Crystal; Case; Theory; Remark; Result
RuAl (CsCl prototype), Σ5 (210)[001] symmetric tilt GB, Co on Al site; Al substitutional site, 3.5 Å off the boundary plane, 1 solute/1.19 nm²; r²SCAN; not checked against measurements; impurity segregation energy with respect to a substitutional lattice site in bulk RuAl (negative if bound) 0.07 eV
Co replacing Al at the coincidence interface of RuAl(110) with O-terminated α-quartz SiO2(0001); area per solute 1.26 nm², supercell with 10:6 surface cells, rotation angle 0°, in-plane strains in SiO2 of 1.1% and -1%; RPBE; "not checked against measurements; an idealized interface, with no sites tried inside the SiO2; the partner has distorted; the host has moments that may be an artifact; the interface was relaxed in a higher electronic state"; lowest segregation energy, referenced to a substitutional site in bulk RuAl (negative values favour segregation) -0.33 eV